According to r2SCAN, the Lu_{Sr} defect in SrCu₄As₂ in R3̄m (1 in 4) has a density of states N(E) averaged over approximately EF ± 0.4 eV of 0.197 states/eV per atom.

At the RPBE level, the Va_{Ta}⁰ defect in TaNbC₂ in P3m1 (36-atom cell) shows a density of states N(E) averaged over approximately EF ± 0.4 eV of 0.587 states/eV per atom.

According to PBE, GeSi₃C₃Sn in P3m1 has a density of states N(E) averaged over approximately EF ± 0.4 eV of 0.132 states/eV per atom.

According to r2SCAN, Pt₂SSe₂Te in Pm has a density of states N(E) averaged over approximately EF ± 0.4 eV of 0.250 states/eV per atom.

According to LDA, the Ir_{Ru}⁰ defect in RuIr in P6̄m2 (36-atom cell) has a density of states N(E) averaged over approximately EF ± 0.4 eV of 0.933 states/eV per atom.

According to PBE, RuCuAl₄ in P4/nmm has a density of states N(E) averaged over approximately EF ± 0.4 eV of 0.425 states/eV per atom.

According to PBEsol, Zr₄GeSb₇ in Pm has a density of states N(E) averaged over approximately EF ± 0.4 eV of 0.301 states/eV per atom.

According to LDA, the Cᵢ⁰ defect in TaWMoN₃ in R3 (24-atom cell) has a density of states N(E) averaged over approximately EF ± 0.4 eV of 0.402 states/eV per atom.

According to r2SCAN, the Ti_{Zr} defect in Hf₂ZrN₂ in R3̄m (25% Ti) has a density of states N(E) averaged over approximately EF ± 0.4 eV of 0.395 states/eV per atom.

At the r2SCAN level, Nb₂CN in Pm shows a density of states N(E) averaged over approximately EF ± 0.4 eV of 0.343 states/eV per atom.

According to PBEsol, Hf₄AgZnGa₆ in C2/m has a density of states N(E) averaged over approximately EF ± 0.4 eV of 0.494 states/eV per atom.

At the PBEsol level, O substituting for C (next to 6 Mo) in WMo3C4 in P63/mmc (1 in 16) shows a density of states N(E) averaged over approximately EF ± 0.4 eV of 0.291 states/eV per atom.